DFT results

We ran PBE+D3 on Al2NP (space group R3m) (-0.5% uniaxial strain along [11-20]) and found that its min. optical phonon freq. at Γ (imag. as negative) is 154.0 cm^-1.